Calculated properties

According to LAK on r2SCAN geometries, an O atom (bonded to 1 In, 2 Ga and 1 Zn at 1.83 to 2.65 Å) in low-density amorphous InGaZnO4 (5.24 g/cm³) (pristine, quenched model 8) (remark: such values missed their lab check; a learned potential made the glass) has a quadrupole coupling C_Q of ¹⁷O of -3.01 MHz.